First-principles data

Crystal & Symmetry & Case & Method & Result & measured \\
\hline
orthorhombic Fe$_{2}$RuTe$_{3}$Se$_{3}$ & P2$_{1}$2$_{1}$2$_{1}$ & - & r2SCAN+rVV10 & shear modulus 93 GPa; Young's modulus 221 GPa & - \\
orthorhombic KFePtO$_{4}$ & Pnma & - & r2SCAN+U & free path beyond which half of the heat is carried at 300 K by the Boltzmann equation in r2SCAN+U 23.4 nm; share of the heat-carrying phonons' scattering that is by four-phonon collisions at 300 K by the Boltzmann equation in r2SCAN+U 7.7 % & - \\
tetragonal spinel magnesium manganese(III) oxide & - & - & r2SCAN+U & formation energy -2.33 eV/atom & - \\
tetragonal Ba$_{4}$HgSi & I4 & - & DFT (PBEsol) & volume 40.3 Å³/atom & - \\
orthorhombic PbSe$_{4}$ & P2$_{1}$2$_{1}$2$_{1}$ & - & r2SCAN+rVV10 & shear modulus 12 GPa; Young's modulus 29 GPa & - \\
tetragonal Th$_{2}$Ta$_{2}$ON$_{4}$S$_{2}$ & I4/mmm & - & DFT (r2SCAN) & bulk modulus 159 GPa & - \\
Li2CaO & P3m1 & - & DFT (r2SCAN) & magnetic moment 0.00 μB/atom & - \\
cubic ThIr$_{3}$B & Pm$\bar{3}$m & (111) slab & DFT (r2SCAN) & surface energy 1.48 J/m2 & - \\
cubic SbS$_{2}$ & Fd$\bar{3}$m & - & r2SCAN+rVV10 & volume 23.5 Å³/atom & - \\
trigonal MoRuP$_{8}$ & P$\bar{3}$1c & spin polarization neglected & DFT (r2SCAN) & formation energy -0.38 eV/atom & - \\
HfGeTe4 & Pmn21 & - & rev-vdW-DF2 & density 6.51 g/cm³; energy above competing phases 25 meV/atom & HfGeTe4 (orthorhombic, Cmc21): density 7.35 g/cm³ (113 K, X-ray density) \\
tetragonal Ta$_{4}$Ge$_{3}$As$_{5}$ & P$\bar{4}$2m & gap: HSE06, wavelength: 365, period: 100, width: 30, height: 150 & PBEsol, with independent particles & film's refractive index n at 365 nm 3.90; film's extinction coefficient k at 365 nm 2.89 & - \\
hexagonal BaHg$_{2}$Te$_{3}$ & P$\bar{6}$2m & - & r2SCAN+rVV10 & volume 45.0 Å³/atom & - \\
LiZnInP2 & P-4m2 & - & hybrid DFT (HSE06) & theoretical least direct gap 1.73 eV; density 4.20 g/cm³; energy above competing phases 24 meV/atom & - \\
monoclinic IrSb$_{2}$ & P2$_{1}$/c & - & r2SCAN+rVV10 & shear modulus 84 GPa; Young's modulus 209 GPa & - \\
rhombohedral RbBiNb$_{4}$O$_{12}$ & R3 & - & DFT (r2SCAN) & formation energy -2.58 eV/atom & - \\
CuFe4AlS8 & P-4 & (100) surface & DFT (r2SCAN) & surface energy 0.59 J/m2 & - \\
trigonal LuAl$_{4}$C$_{3}$N & P3m1 & - & hybrid DFT (HSE06) & theoretical least direct gap 2.13 eV & - \\
tetragonal CdIn$_{2}$SiP$_{4}$ & I$\bar{4}$2m & - & DFT (r2SCAN) & density 4.37 g/cm³; energy above competing phases 5 meV/atom; cohesive energy 3.34 eV/atom & - \\
rhombohedral BiMoN$_{3}$ & R3c & - & hybrid DFT (HSE06) & theoretical least direct gap 2.07 eV & - \\
Sn7Te2Cl10 & P1 & - & hybrid DFT (HSE06) & theoretical least direct gap 2.08 eV & - \\
C14 Laves phase Mg$_{2}$Cu$_{3}$Si & - & - & DFT (r2SCAN) & shear modulus 73 GPa; Young's modulus 180 GPa & - \\
orthorhombic Si$_{2}$P$_{2}$Se & Imm2 & - & r2SCANh & theoretical band gap 1.66 eV & - \\
rhombohedral MgTiMoO$_{6}$ & R3 & - & r2SCANh, of the electrons alone, at long wavelengths & birefringence 0.163; refractive index 2.191 & - \\